Calculated properties

Crystal	Case	Functional	Calculated smallest direct gap [eV]
Bi2Te3	sheet, +3% uniaxial strain along a shortest lattice vector	RPBE+D3	1.117